Relaxed structures from a DFT study of the reaction Si-O + HBr → Si-Br + H-O of one molecule with one Si-O bond in amorphous silicon oxycarbide with 9% C and no H (modelled as Si42C10O64)

They can include metastable forms, forms that only their symmetry keeps from distorting, and reference structures, such as a clean host or a free molecule. Many lattices were held, and may come from another functional. Learned potentials proposed many of the starting structures, and made any amorphous part.

A cell of the film with the gas or its products, at a minimum along the reaction's path (1 Br, 10 C, 1 H, 64 O and 42 Si atoms), relaxed in r2SCAN+rVV10:
118
Lattice="11.5211 0.0333 0.2848 0.0338 11.5168 0.5109 0.2905 0.5199 11.7174" pbc="T T T"
O 0.319 8.814 0.444
Si 11.128 0.706 0.579
Si 7.984 7.395 0.61
O 4.957 2.625 0.831
C 4.359 5.492 0.833
H 6.374 11.558 1.245
O 9.783 1.31 1.294
O 1.685 4.436 1.379
O 11.421 6.411 1.403
Si 0.478 3.31 1.473
O 7.029 4.492 1.478
O 6.679 7.08 1.529
O 2.797 1.235 1.579
Si 10.038 5.574 1.589
O 8.877 8.386 1.552
Br 5.904 10.267 1.627
Si 5.944 5.692 1.835
O 10.533 4.073 1.929
Si 0.592 9.273 1.968
Si 4.059 2.138 2.089
Si 3.009 5.105 2.104
C 0.331 11.104 2.153
O 7.481 1.419 2.347
Si 1.562 0.635 2.499
O 2.049 8.826 2.495
Si 8.992 1.023 2.655
O 9.336 6.227 2.892
O 4.947 1.164 3.029
O 2.645 6.42 3.025
C 0.828 2.297 3.055
C 3.643 3.658 3.128
Si 9.274 7.862 3.062
O 5.599 5.61 3.415
Si 6.404 1.629 3.527
C 10.824 8.666 3.592
O 9.135 10.962 3.567
Si 2.528 7.897 3.738
Si 10.647 10.47 3.819
O 6.398 3.19 3.851
O 9.628 1.726 3.97
Si 2.165 3.178 4.072
Si 5.167 4.187 4.085
O 8.159 8.048 4.209
O 3.96 8.52 4.223
O 2.251 11.18 4.159
Si 10.972 2.345 4.603
O 1.475 4.536 4.664
O 6.884 0.837 4.811
O 10.508 3.834 5.081
O 11.369 10.81 5.247
O 2.631 2.174 5.274
Si 11.256 7.982 5.318
C 1.487 8.405 5.306
Si 1.421 10.32 5.288
O 11.08 6.366 5.388
O 5.961 7.713 5.606
Si 7.443 8.287 5.617
O 5.108 4.282 5.693
Si 11.574 4.873 5.691
O 3.67 6.444 5.654
Si 4.394 7.927 5.671
O 7.415 9.873 5.873
O 11.639 1.691 5.972
Si 1.629 1.335 6.237
O 5.04 10.885 6.396
Si 6.638 11.186 6.361
Si 4.237 5.25 6.609
O 10.405 8.567 6.609
O 8.128 7.555 6.884
C 1.997 11.04 6.857
O 0.335 4.533 6.978
O 3.026 4.388 7.194
Si 1.933 8.034 7.168
C 3.742 8.596 7.336
Si 3.779 10.529 7.359
O 5.087 6.032 7.739
O 7.287 11.684 7.746
O 1.911 1.742 7.789
O 1.707 6.542 7.785
Si 9.289 8.256 7.77
Si 1.643 4.912 7.857
O 0.937 8.93 8.155
Si 0.977 10.533 8.362
Si 4.707 7.428 8.491
O 8.767 9.615 8.495
O 4.035 11.536 8.664
Si 2.719 0.766 8.852
O 9.739 7.206 8.915
O 11.113 11.399 8.855
O 6.061 8.163 8.991
Si 7.902 10.902 9.015
O 1.635 4.174 9.283
Si 10.355 0.76 9.532
O 10.508 2.39 9.496
O 1.823 10.975 9.697
O 3.923 6.897 9.813
O 6.584 10.525 9.905
O 8.832 11.877 9.902
O 10.773 5.019 9.997
O 2.905 1.756 10.094
Si 10.321 6.559 10.279
Si 6.289 9.013 10.366
Si 2.262 3.235 10.454
O 11.661 7.443 10.622
Si 10.586 3.543 10.667
O 3.646 4.067 10.804
O 6.534 4.698 10.848
O 7.713 8.582 10.989
O 9.045 3.669 11.325
O 5.007 8.675 11.322
Si 4.034 7.342 11.376
C 0.645 2.926 11.515
O 10.999 11.883 11.498
Si 5.037 4.446 11.573
Si 7.993 4.866 11.696
Si 0.892 7.804 11.703
C 9.193 6.385 11.782
O 2.49 7.638 11.751

A cell of the film after the reaction (1 Br, 10 C, 1 H, 64 O and 42 Si atoms), relaxed in r2SCAN+rVV10:
118
Lattice="11.5211 0.0333 0.2848 0.0338 11.5168 0.5109 0.2905 0.5199 11.7174" pbc="T T T"
O 0.248 8.872 0.473
Si 11.26 0.813 0.683
Si 7.91 7.383 0.654
O 4.851 2.684 0.826
C 4.299 5.542 0.882
O 9.875 1.392 1.328
O 1.651 4.485 1.446
Si 0.463 3.353 1.534
O 6.959 4.5 1.539
O 11.37 6.472 1.461
O 2.727 1.231 1.626
Si 10.002 5.594 1.634
O 6.614 7.09 1.594
O 8.802 8.343 1.623
Si 5.881 5.702 1.894
O 10.514 4.103 1.972
Si 0.531 9.279 2.038
Si 3.999 2.147 2.086
Si 2.98 5.12 2.173
C 0.308 11.111 2.234
O 7.487 1.502 2.268
O 1.987 8.809 2.534
Si 1.522 0.643 2.59
Si 8.976 1.07 2.62
O 4.939 1.119 2.902
O 9.31 6.202 2.959
C 0.778 2.311 3.11
O 2.598 6.422 3.096
Si 9.216 7.831 3.121
C 3.595 3.638 3.184
Si 6.378 1.6 3.433
O 5.547 5.577 3.472
O 9.077 11.003 3.53
C 10.75 8.682 3.634
Si 2.469 7.9 3.794
Si 10.567 10.491 3.849
O 6.326 3.121 3.915
O 9.567 1.743 3.973
Si 2.11 3.175 4.135
Si 5.122 4.152 4.145
O 8.1 7.982 4.263
O 3.909 8.502 4.273
O 2.188 11.184 4.252
O 6.823 0.675 4.638
Si 10.896 2.361 4.635
O 1.417 4.54 4.707
O 10.439 3.854 5.098
O 2.528 2.159 5.348
C 1.416 8.412 5.348
Si 1.312 10.321 5.349
O 11.267 10.816 5.288
O 11.018 6.374 5.414
Si 11.187 7.989 5.362
O 5.877 7.515 5.627
Si 7.327 8.173 5.645
O 5.06 4.288 5.75
Si 11.509 4.881 5.719
O 3.556 6.422 5.714
Si 4.33 7.88 5.712
O 7.141 9.751 5.821
O 11.518 1.694 6.015
O 4.749 10.904 6.167
Si 6.364 11.097 6.187
Si 1.497 1.328 6.294
O 10.329 8.563 6.647
Si 4.162 5.239 6.664
O 8.057 7.513 6.922
C 1.837 11.032 6.924
O 0.258 4.538 7.007
O 2.958 4.351 7.23
Si 1.882 8.021 7.203
Si 3.647 10.556 7.32
C 3.687 8.606 7.355
O 6.834 11.563 7.626
O 4.974 6.035 7.814
O 1.663 6.525 7.812
Si 9.194 8.267 7.797
O 1.756 1.721 7.852
Si 1.576 4.898 7.877
O 0.899 8.884 8.221
O 8.607 9.646 8.415
Si 4.633 7.459 8.538
Si 0.899 10.484 8.463
O 8.696 0.681 8.636
O 3.975 11.613 8.572
Si 7.734 10.981 8.815
Si 2.668 0.775 8.856
O 9.665 7.259 8.981
O 5.991 8.206 9.008
O 11.007 11.204 9.138
O 1.547 4.174 9.305
Si 10.038 0.684 9.588
O 10.39 2.288 9.73
O 1.884 10.906 9.715
O 3.87 6.969 9.885
O 6.59 10.573 9.929
O 10.674 5.001 10.044
O 2.87 1.783 10.09
Si 10.25 6.558 10.322
Si 6.256 9.063 10.371
Si 2.234 3.268 10.465
O 11.605 7.432 10.673
Si 10.512 3.535 10.773
O 3.604 4.137 10.773
O 6.485 4.758 10.891
O 7.63 8.543 11.026
O 8.983 3.683 11.444
Si 3.995 7.431 11.442
O 4.975 8.766 11.364
O 11.569 11.976 11.489
C 0.67 3.004 11.582
Si 4.973 4.513 11.583
H 11.778 11.023 11.622
Si 0.84 7.834 11.739
Si 7.932 4.885 11.764
C 9.141 6.392 11.839
O 2.44 7.728 11.802
Br 8.871 11.349 11.843

A cell of the film with the gas or its products, at a minimum along the reaction's path (1 Br, 10 C, 1 H, 64 O and 42 Si atoms), relaxed in r2SCAN+rVV10:
118
Lattice="11.4653 -0.0098 0.0348 -0.0104 11.7536 -0.1837 0.0364 -0.1831 11.8966" pbc="T T T"
O 1.089 7.83 -0.061
Si 8.142 8.549 0.081
O 3.364 0.56 0.247
Si 5.322 9.421 0.216
Si 2.559 3.909 0.291
O 0.197 10.287 0.389
O 9.269 5.378 0.491
Si 5.584 3.897 0.555
O 1.135 3.291 0.787
Si 8.724 3.91 0.911
C 9.804 8.21 0.921
O 3.928 9.187 1.063
C 6.926 9.453 1.176
Si 9.998 6.423 1.502
C 7.886 1.104 1.634
C 3.906 3.884 1.553
C 0.284 5.837 1.633
C 7.038 4.03 1.739
Si 3.144 0.16 1.815
O 4.132 6.735 1.896
Si 0.374 10.84 1.886
O 11.175 0.545 1.995
Si 0.176 3.916 1.963
Si 7.5 11.12 1.971
C 9.948 3.194 2.082
O 1.959 10.927 2.106
O 9.086 10.761 2.172
O 4.556 11.368 2.17
Si 9.794 1.325 2.325
O 6.807 6.811 2.444
Si 3.762 8.244 2.376
Si 9.644 9.261 2.485
O 2.848 1.509 2.603
Si 6.971 2.424 2.695
Si 3.905 5.353 2.711
Si 6.877 8.405 2.693
O 2.165 8.069 2.826
Si 3.917 2.641 2.991
O 9.365 6.163 2.992
O 11.15 9.73 2.959
O 5.439 2.071 3.141
Si 6.746 5.321 3.089
Si 1.245 6.678 3.086
O 0.843 3.51 3.408
O 8.395 8.672 3.387
O 6.734 11.238 3.446
C 5.249 8.906 3.503
Si 5.174 10.739 3.522
O 5.231 4.968 3.55
Si 9.437 3.102 3.901
C 2.502 5.632 3.935
O 9.878 1.513 4.001
O 7.813 2.863 4.034
O 0.056 6.741 4.236
O 3.273 3.117 4.433
Si 10.097 5.969 4.442
Si 1.898 4.005 4.535
O 7.435 5.387 4.562
O 4.187 11.172 4.74
O 10.038 4.345 4.76
O 4.612 6.923 5.082
Si 5.504 8.226 5.198
Si 3.101 6.549 5.422
O 9.349 6.693 5.665
O 6.971 7.741 5.669
Si 7.768 6.341 5.821
O 2.183 7.859 5.845
Br 0.358 0.636 5.933
O 1.157 4.086 5.99
Si 4.173 10.598 6.259
O 4.992 9.211 6.354
O 3.408 5.717 6.793
H 1.283 0.119 6.891
O 2.714 10.246 6.885
O 5.052 -0.087 7.234
O 7.519 5.555 7.195
Si 2.015 8.793 7.191
Si 0.915 4.407 7.566
O 0.499 9.13 7.66
O 1.281 5.95 8.008
O 10.855 4.497 8.159
Si 2.853 6.308 8.205
O 2.864 7.932 8.333
O 1.929 3.436 8.403
O 10.323 7.254 8.468
Si 5.825 0.002 8.623
O 6.652 1.385 8.649
O 9.51 10.001 8.567
Si 10.686 8.829 8.679
O 6.896 10.576 8.737
O 4.594 3.009 8.803
Si 7.483 5.302 8.788
O 7.027 3.827 9.212
Si 10.451 5.767 9.165
Si 3.247 3.715 9.318
O 3.487 5.353 9.338
O 6.39 6.35 9.371
Si 6.023 2.62 9.493
O 8.908 5.467 9.516
Si 8.286 10.479 9.592
O 4.582 0.156 9.679
O 11.11 8.919 10.217
O 11.377 5.744 10.54
O 8.278 9.228 10.615
O 8.324 0.117 10.704
O 3.038 3.047 10.785
Si 6.105 6.548 10.951
O 5.26 7.937 11.107
Si 4.783 0.421 11.269
C 5.929 2.012 11.332
O 8.648 2.714 11.511
O 5.567 5.102 11.528
O 5.463 10.724 11.462
Si 7.745 1.346 11.682
O 2.323 5.272 11.706
O 7.517 6.924 11.655
Si 0.915 6.039 11.795
Si 11.317 8.646 11.768

A cell of the film with the gas or its products, at a minimum along the reaction's path (1 Br, 10 C, 1 H, 64 O and 42 Si atoms), relaxed in r2SCAN+rVV10:
118
Lattice="11.4653 -0.0098 0.0348 -0.0104 11.7536 -0.1837 0.0364 -0.1831 11.8966" pbc="T T T"
Si 0.869 6.229 -0.071
Si 11.267 8.835 -0.098
O 1.076 7.838 -0.022
Si 8.131 8.547 0.106
Si 5.311 9.419 0.242
O 3.356 0.555 0.268
Si 2.548 3.913 0.319
O 0.165 10.296 0.425
O 9.26 5.376 0.52
Si 5.57 3.897 0.582
O 1.124 3.294 0.816
Si 8.709 3.911 0.937
C 9.791 8.209 0.947
O 3.919 9.182 1.09
C 6.916 9.45 1.202
Si 9.988 6.425 1.529
C 3.895 3.885 1.581
C 7.877 1.102 1.661
C 0.273 5.838 1.664
Si 3.135 0.155 1.837
C 7.025 4.03 1.767
O 4.12 6.733 1.928
Si 0.365 10.836 1.924
Si 0.167 3.919 1.993
Si 7.488 11.116 1.996
O 11.166 0.546 2.051
C 9.935 3.192 2.111
O 1.953 10.916 2.119
O 9.075 10.762 2.203
O 4.546 11.366 2.196
Si 9.775 1.324 2.339
Si 3.753 8.243 2.405
O 6.798 6.81 2.471
Si 9.631 9.259 2.511
O 2.834 1.507 2.619
Si 6.956 2.422 2.717
Si 3.892 5.351 2.745
Si 6.865 8.404 2.721
O 2.156 8.069 2.856
Si 3.901 2.637 3.013
O 9.356 6.165 3.02
O 11.137 9.721 2.989
Si 6.733 5.321 3.117
Si 1.235 6.679 3.117
O 5.426 2.069 3.164
O 0.825 3.506 3.441
O 8.383 8.671 3.415
C 5.239 8.905 3.528
Si 5.163 10.737 3.55
O 6.724 11.238 3.47
O 5.22 4.97 3.583
Si 9.419 3.123 3.921
O 9.868 1.523 4.038
C 2.487 5.628 3.968
O 7.803 2.853 4.058
O 0.046 6.747 4.266
O 3.262 3.116 4.454
Si 10.087 5.978 4.471
Si 1.885 3.998 4.568
O 7.43 5.379 4.588
O 10.026 4.352 4.788
O 4.182 11.173 4.768
H 11.116 0.936 4.915
O 4.596 6.929 5.115
Si 5.493 8.229 5.226
Si 3.085 6.553 5.453
Br 0.786 0.425 5.649
O 9.336 6.694 5.696
O 6.959 7.733 5.689
Si 7.756 6.336 5.848
O 2.171 7.862 5.875
O 1.138 4.072 6.022
Si 4.167 10.606 6.291
O 5.004 9.225 6.379
O 3.391 5.711 6.819
O 2.724 10.241 6.927
O 7.508 5.548 7.222
Si 2.011 8.803 7.223
O 5.058 -0.077 7.253
Si 0.905 4.405 7.598
O 0.495 9.124 7.692
O 1.27 5.949 8.037
O 10.844 4.498 8.191
Si 2.843 6.308 8.232
O 1.917 3.437 8.437
O 2.859 7.928 8.361
O 10.311 7.258 8.5
Si 5.822 0.004 8.646
O 9.505 10.004 8.597
O 6.651 1.387 8.681
Si 10.683 8.832 8.708
O 4.585 3.006 8.833
Si 7.473 5.301 8.816
O 6.893 10.578 8.762
O 7.017 3.828 9.245
Si 10.441 5.772 9.195
Si 3.238 3.714 9.345
O 3.48 5.351 9.364
O 6.38 6.351 9.396
Si 6.014 2.619 9.522
O 8.898 5.469 9.544
Si 8.281 10.478 9.618
O 4.58 0.155 9.702
O 11.103 8.921 10.248
O 11.366 5.752 10.572
O 8.268 9.226 10.641
O 8.317 0.115 10.735
O 3.031 3.05 10.815
Si 6.093 6.547 10.976
O 5.249 7.935 11.133
Si 4.774 0.417 11.292
C 5.919 2.011 11.361
O 8.639 2.712 11.54
O 5.455 10.722 11.488
O 5.556 5.101 11.555
Si 7.733 1.345 11.706
O 2.312 5.277 11.735
O 7.505 6.921 11.681

A cell of the film with the gas or its products, at a minimum along the reaction's path (1 Br, 10 C, 1 H, 64 O and 42 Si atoms), relaxed in r2SCAN+rVV10:
118
Lattice="11.4653 -0.0098 0.0348 -0.0104 11.7536 -0.1837 0.0364 -0.1831 11.8966" pbc="T T T"
Si 11.238 8.776 -0.076
Si 0.782 6.223 0.001
O 1.058 7.827 0.148
Si 8.222 8.628 0.132
Si 5.469 9.557 0.23
O 0.037 10.339 0.161
O 3.546 0.838 0.312
Si 2.516 3.952 0.339
Si 5.559 4.034 0.599
O 9.147 5.461 0.611
O 1.131 3.249 0.84
Si 8.68 3.967 1.008
C 9.822 8.228 1.036
O 4.116 9.345 1.104
C 7.027 9.512 1.224
C 7.832 1.168 1.54
Si 0.343 11.12 1.519
O 11.095 0.777 1.561
C 3.857 4.059 1.602
O 1.92 11.184 1.611
C 0.16 5.697 1.692
Si 9.924 6.416 1.671
Si 3.216 0.351 1.816
C 6.983 4.084 1.813
Si 7.545 11.203 1.903
Si 0.115 3.823 2.013
O 3.926 7.035 2.047
O 9.144 10.879 2.065
Si 9.697 1.3 2.192
C 9.86 3.182 2.179
O 4.527 11.463 2.298
O 6.936 6.918 2.541
Si 4.138 8.562 2.519
Si 9.804 9.411 2.499
O 2.816 1.621 2.69
Si 6.895 2.421 2.669
Si 3.786 5.571 2.745
Si 7.101 8.52 2.782
O 11.245 10.188 2.8
Si 3.861 2.801 3.023
O 5.351 2.159 3.11
Si 6.705 5.401 3.113
O 9.336 6.044 3.176
H 0.592 8.709 3.246
Si 0.77 6.409 3.31
O 0.071 7.895 3.342
O 6.847 11.465 3.392
O 0.832 3.485 3.466
O 8.595 8.836 3.469
O 5.153 5.265 3.55
C 5.576 9.088 3.598
Si 5.327 10.928 3.599
Br 2.51 9.396 3.726
O 9.845 1.275 3.874
Si 9.323 2.834 3.96
C 2.386 5.79 3.969
O 7.709 2.621 4.056
O 3.273 3.314 4.462
Si 1.834 4.103 4.593
O 7.346 5.246 4.604
O 11.435 5.791 4.639
Si 9.863 5.552 4.661
O 4.428 11.357 4.866
O 9.737 3.958 5.023
O 4.38 7.281 5.025
Si 5.546 8.33 5.254
Si 2.978 6.682 5.474
O 6.893 7.599 5.725
O 9.213 6.437 5.832
Si 7.618 6.179 5.901
O 1.228 4.005 6.105
O 1.948 7.825 6.053
Si 4.289 10.688 6.341
O 5.188 9.348 6.436
O 3.482 5.835 6.789
O 2.818 10.245 6.873
O 7.274 5.398 7.245
Si 2.054 8.865 7.316
O 5.082 0.027 7.358
Si 0.964 4.421 7.653
O 0.592 9.294 7.852
O 1.364 5.952 8.084
O 10.898 4.535 8.222
Si 2.93 6.355 8.237
O 10.417 7.279 8.322
O 2.941 7.98 8.411
O 1.954 3.455 8.519
O 9.604 10.056 8.643
Si 5.916 0.087 8.701
O 6.727 1.483 8.714
Si 10.729 8.833 8.716
O 4.63 3.059 8.832
Si 7.442 5.356 8.843
O 6.992 10.658 8.777
Si 10.47 5.849 9.155
Si 3.293 3.764 9.382
O 7.053 3.919 9.409
O 3.57 5.394 9.364
O 8.903 5.62 9.442
O 6.376 6.44 9.402
Si 6.047 2.7 9.549
Si 8.38 10.577 9.639
O 4.689 0.216 9.771
O 11.038 8.626 10.261
O 11.305 5.832 10.598
O 8.411 0.256 10.677
O 8.369 9.369 10.707
O 3.11 3.116 10.859
Si 6.139 6.684 10.978
O 5.349 8.11 11.091
Si 4.926 0.577 11.328
C 5.976 2.153 11.356
Si 7.784 1.469 11.643
O 8.69 2.836 11.555
O 5.57 5.283 11.635
O 7.57 7.034 11.646
O 5.626 10.901 11.578
O 2.217 5.285 11.714

A cell of the film after the reaction (1 Br, 10 C, 1 H, 64 O and 42 Si atoms), relaxed in r2SCAN+rVV10:
118
Lattice="11.4653 -0.0098 0.0348 -0.0104 11.7536 -0.1837 0.0364 -0.1831 11.8966" pbc="T T T"
Si 11.264 8.775 -0.07
Si 0.777 6.206 -0.017
O 1.07 7.803 0.117
Si 8.224 8.627 0.121
Si 5.461 9.557 0.23
O 0.075 10.317 0.242
O 3.533 0.822 0.324
Si 2.516 3.935 0.334
Si 5.561 4.036 0.593
O 9.141 5.464 0.606
O 1.138 3.228 0.846
Si 8.68 3.967 0.997
C 9.827 8.226 1.022
O 4.109 9.356 1.111
C 7.024 9.508 1.213
C 7.823 1.176 1.533
O 11.113 0.773 1.589
C 3.86 4.061 1.596
Si 0.35 11.113 1.597
C 0.157 5.679 1.675
Si 9.926 6.417 1.661
O 1.926 11.188 1.689
Si 3.221 0.352 1.838
C 6.986 4.087 1.804
Si 7.538 11.206 1.878
Si 0.115 3.809 2.004
O 3.919 7.043 2.049
O 9.143 10.886 1.994
Si 9.696 1.289 2.186
C 9.861 3.174 2.162
O 4.544 11.473 2.307
O 6.949 6.921 2.528
Si 4.131 8.569 2.524
Si 9.804 9.431 2.473
O 2.826 1.633 2.696
Si 6.901 2.43 2.666
Si 3.794 5.572 2.735
Si 7.105 8.523 2.772
O 11.2 10.221 2.882
Si 3.872 2.808 3.027
O 5.361 2.168 3.118
Si 6.715 5.406 3.102
O 0.192 7.897 3.146
O 9.347 6.057 3.171
Si 0.797 6.386 3.274
O 8.604 8.852 3.449
O 6.869 11.455 3.383
O 0.825 3.497 3.469
O 5.162 5.271 3.538
C 5.58 9.085 3.595
Si 5.346 10.927 3.602
H 0.524 8.602 3.719
Br 2.533 9.419 3.761
O 9.839 1.276 3.87
Si 9.333 2.841 3.946
C 2.398 5.777 3.96
O 7.718 2.64 4.051
O 3.28 3.311 4.469
Si 1.842 4.098 4.593
O 7.357 5.252 4.592
O 11.449 5.862 4.64
Si 9.884 5.571 4.653
O 4.463 11.367 4.876
O 9.77 3.973 4.994
O 4.391 7.267 5.039
Si 5.552 8.326 5.25
Si 2.98 6.673 5.465
O 6.91 7.607 5.708
O 9.222 6.435 5.833
Si 7.624 6.182 5.89
O 1.939 7.813 6.037
O 1.217 4.017 6.098
Si 4.292 10.678 6.338
O 5.192 9.34 6.436
O 3.463 5.819 6.782
O 2.816 10.234 6.857
O 7.261 5.406 7.231
Si 2.05 8.856 7.301
O 5.065 0.011 7.378
Si 0.947 4.428 7.648
O 0.582 9.287 7.819
O 1.351 5.957 8.085
O 10.877 4.548 8.206
Si 2.92 6.346 8.231
O 10.392 7.3 8.362
O 2.938 7.972 8.394
O 1.928 3.456 8.518
O 9.604 10.073 8.637
Si 5.902 0.077 8.716
O 6.712 1.473 8.719
Si 10.733 8.855 8.723
O 4.606 3.041 8.819
Si 7.419 5.355 8.831
O 6.982 10.651 8.789
Si 10.447 5.85 9.154
Si 3.274 3.751 9.376
O 7.021 3.918 9.388
O 3.559 5.381 9.355
O 8.88 5.609 9.432
O 6.356 6.442 9.391
Si 6.024 2.693 9.541
Si 8.38 10.584 9.638
O 4.673 0.211 9.783
O 11.093 8.703 10.262
O 11.283 5.826 10.593
O 8.406 0.262 10.674
O 8.386 9.373 10.703
O 3.105 3.095 10.853
Si 6.132 6.687 10.97
O 5.335 8.109 11.092
Si 4.913 0.576 11.338
C 5.963 2.155 11.354
O 8.679 2.843 11.54
Si 7.775 1.476 11.636
O 5.567 5.286 11.631
O 7.568 7.038 11.623
O 5.624 10.904 11.584
O 2.206 5.258 11.691

A cell of the film with the gas or its products, at a minimum along the reaction's path (1 Br, 10 C, 1 H, 64 O and 42 Si atoms), relaxed in r2SCAN+rVV10:
118
Lattice="11.5211 0.0333 0.2848 0.0338 11.5168 0.5109 0.2905 0.5199 11.7174" pbc="T T T"
O 0.219 8.796 0.402
Si 11.027 0.689 0.532
Si 7.881 7.372 0.572
O 4.849 2.612 0.788
C 4.258 5.474 0.788
O 9.684 1.293 1.246
O 1.584 4.418 1.332
Si 0.378 3.292 1.428
O 6.927 4.461 1.437
O 11.318 6.392 1.362
O 2.7 1.211 1.538
Si 9.936 5.555 1.548
O 6.584 7.046 1.494
O 8.774 8.367 1.509
Br 5.819 10.269 1.719
Si 5.844 5.662 1.793
O 10.432 4.054 1.887
Si 0.491 9.257 1.925
Si 3.961 2.117 2.046
Si 2.909 5.084 2.059
C 0.23 11.087 2.108
O 7.384 1.422 2.305
Si 1.461 0.619 2.455
O 1.95 8.808 2.453
Si 8.887 1.009 2.604
H 4.972 9.515 2.594
O 9.237 6.21 2.851
O 4.839 1.156 3.008
C 0.729 2.281 3.011
O 2.54 6.4 2.982
Si 9.174 7.844 3.019
C 3.541 3.64 3.084
O 5.494 5.588 3.373
Si 6.308 1.613 3.482
C 10.723 8.651 3.549
O 9.03 10.946 3.517
Si 2.414 7.872 3.696
O 6.296 3.172 3.822
Si 10.542 10.456 3.773
O 9.534 1.699 3.923
Si 2.064 3.162 4.028
Si 5.063 4.166 4.045
O 2.149 11.158 4.112
O 8.065 8.03 4.172
O 3.855 8.506 4.171
Si 10.872 2.328 4.556
O 1.371 4.518 4.621
O 6.791 0.814 4.764
O 10.405 3.816 5.034
O 2.531 2.157 5.23
Si 1.316 10.305 5.244
O 11.265 10.792 5.203
O 10.977 6.349 5.342
Si 11.149 7.966 5.276
C 1.382 8.388 5.264
O 5.857 7.706 5.548
Si 11.469 4.855 5.647
O 3.565 6.437 5.605
Si 4.291 7.916 5.629
Si 7.344 8.271 5.577
O 5.001 4.272 5.652
O 7.316 9.856 5.836
O 11.538 1.675 5.926
Si 1.527 1.32 6.192
O 4.935 10.866 6.338
Si 6.534 11.17 6.316
Si 4.13 5.242 6.565
O 10.297 8.547 6.568
O 8.019 7.537 6.848
C 1.895 11.025 6.811
O 0.228 4.521 6.936
Si 1.829 8.019 7.125
O 2.92 4.38 7.151
C 3.639 8.586 7.29
Si 3.676 10.518 7.309
O 1.81 1.727 7.743
O 4.98 6.028 7.691
O 1.604 6.529 7.744
Si 9.181 8.239 7.732
O 7.165 11.66 7.711
Si 1.537 4.898 7.815
O 0.834 8.916 8.111
Si 0.877 10.52 8.317
Si 4.603 7.422 8.449
O 8.657 9.599 8.457
O 3.936 11.524 8.613
Si 2.621 0.752 8.805
O 11.014 11.384 8.81
O 9.633 7.191 8.878
O 5.953 8.161 8.95
Si 7.795 10.888 8.979
O 1.532 4.158 9.238
O 10.413 2.375 9.449
Si 10.255 0.746 9.485
O 1.728 10.959 9.651
O 3.821 6.888 9.769
O 8.733 11.868 9.85
O 6.488 10.516 9.892
O 2.805 1.74 10.048
O 10.673 5.004 9.952
Si 10.217 6.541 10.239
Si 6.183 9 10.333
Si 2.163 3.219 10.408
Si 10.487 3.526 10.622
O 11.557 7.427 10.581
O 3.547 4.054 10.752
O 6.433 4.682 10.804
O 7.604 8.561 10.955
O 8.947 3.651 11.279
Si 3.932 7.326 11.336
O 4.899 8.663 11.285
C 0.546 2.909 11.47
Si 4.936 4.427 11.528
O 10.899 11.865 11.451
Si 7.892 4.843 11.654
C 9.091 6.364 11.742
O 2.387 7.618 11.71
Si 0.79 7.785 11.662

A cell of the film after the reaction (1 Br, 10 C, 1 H, 64 O and 42 Si atoms), relaxed in r2SCAN+rVV10:
118
Lattice="11.5211 0.0333 0.2848 0.0338 11.5168 0.5109 0.2905 0.5199 11.7174" pbc="T T T"
H 5.71 7.726 0.484
O 0.222 8.736 0.465
Si 11.048 0.697 0.559
Si 8.032 7.373 0.587
O 4.792 2.739 0.781
C 4.239 5.62 0.869
O 9.713 1.314 1.275
O 1.568 4.426 1.425
O 11.229 6.373 1.449
Si 0.374 3.293 1.484
O 6.917 4.495 1.483
O 6.644 7.103 1.475
O 2.691 1.258 1.558
Si 9.885 5.502 1.631
O 8.84 8.375 1.567
Si 5.854 5.705 1.846
Si 3.954 2.177 2.044
O 10.405 4.015 1.973
Si 0.485 9.247 1.972
Si 2.895 5.135 2.112
C 0.24 11.086 2.135
O 7.414 1.476 2.289
Si 1.473 0.627 2.485
Si 8.905 1.036 2.627
O 1.886 8.8 2.6
O 4.88 1.158 2.899
O 9.16 6.193 2.909
C 0.734 2.28 3.053
C 3.555 3.678 3.13
O 2.532 6.412 3.083
Si 9.18 7.834 3.089
O 5.555 5.621 3.432
Si 6.314 1.631 3.451
O 9.035 10.97 3.537
C 10.711 8.66 3.615
Si 2.438 7.883 3.796
Si 10.544 10.47 3.807
O 6.274 3.164 3.889
O 9.537 1.715 3.958
Si 2.072 3.176 4.058
Si 5.072 4.204 4.105
O 2.167 11.179 4.147
O 8.006 8.066 4.166
O 3.893 8.514 4.217
Si 10.876 2.344 4.593
O 6.807 0.767 4.685
O 1.365 4.518 4.664
O 10.399 3.834 5.062
O 11.278 10.813 5.231
O 2.547 2.166 5.251
O 10.988 6.371 5.338
Si 11.195 7.984 5.316
C 1.414 8.416 5.342
Si 1.333 10.331 5.283
O 5.87 7.642 5.647
Si 7.339 8.256 5.605
O 5.016 4.346 5.714
Si 11.463 4.876 5.67
O 3.555 6.478 5.682
Si 4.312 7.944 5.676
O 7.27 9.832 5.895
O 11.54 1.708 5.97
Si 1.534 1.357 6.225
Si 6.537 11.195 6.304
O 4.935 10.96 6.37
Si 4.096 5.271 6.636
O 10.378 8.556 6.63
O 8.104 7.521 6.817
C 1.902 11.065 6.849
O 0.195 4.594 6.97
O 2.872 4.382 7.146
Si 1.865 8.065 7.195
C 3.684 8.656 7.316
Si 3.687 10.586 7.344
Si 9.229 8.233 7.735
O 7.229 11.731 7.661
O 1.815 1.795 7.766
Si 1.517 4.94 7.838
O 1.634 6.569 7.801
O 4.842 6.029 7.856
O 0.89 8.957 8.202
O 8.697 9.619 8.411
Si 0.9 10.567 8.361
Si 4.627 7.518 8.489
O 3.941 11.6 8.641
Si 2.634 0.839 8.838
O 6.133 8.08 8.823
O 11.013 11.4 8.827
O 9.595 7.185 8.912
Si 7.871 10.943 8.906
O 1.499 4.21 9.262
Si 10.276 0.765 9.51
O 10.422 2.39 9.483
O 1.709 11.077 9.687
O 6.589 10.444 9.796
O 8.751 11.906 9.838
O 3.818 7.325 9.861
O 10.634 4.994 9.961
O 2.842 1.85 10.063
Si 6.587 8.883 10.139
Si 10.189 6.523 10.267
Si 2.158 3.305 10.438
O 11.482 7.436 10.635
Si 10.466 3.532 10.662
O 3.504 4.214 10.767
O 6.404 4.787 10.842
O 7.983 8.645 10.915
O 8.909 3.65 11.303
O 5.598 8.226 11.28
C 0.547 2.941 11.505
Si 3.844 7.615 11.475
O 10.897 11.875 11.482
Si 4.886 4.585 11.556
Si 7.863 4.851 11.689
Si 0.725 7.714 11.73
C 9.097 6.317 11.791
O 2.254 7.29 11.761
Br 3.641 9.928 11.9
